## SiO2 on Si0.75Ge0.25(110) strained to the silicon lattice, Si dangling bond (backed by three Si, a centre of the Pb family) near the interface, 0.9 Å into the Si0.75Ge0.25 from interface 1, total charge 0, reaction: Si• + NH3 → Si-NH2 + H
HISS results
remark: one path at one site in one model; the bonds that change differ from those named; the released atom ends up bonded, not free; the products have a lower arrangement; not checked against measurements
final-state energy relative to the isolated neutral dangling bond and gas-phase NH3: 0.82 eV

## silicon dangling bond back-bonded to three silicon atoms near the interface of Al2O3 with Si(001), 0.5 Å into the Si from interface 2, the lower (001) face of Si against Al2O3, total charge 0, reaction: Si• + NH3 → Si-NH2 + H
r2SCAN+rVV10 results
remark: one path at one site in one model; the bonds that change differ from those named; the end is hardly a minimum; the products have a lower arrangement; not checked against measurements
final-state energy relative to the isolated neutral dangling bond and gas-phase NH3: 0.27 eV